Within optB88-vdW, V$_{2}$Mg$_{2}$O$_{7}$ in C2/m, no. 12 (remark: doubtful) is found to have a CBM effective mass of 2.23 m_e.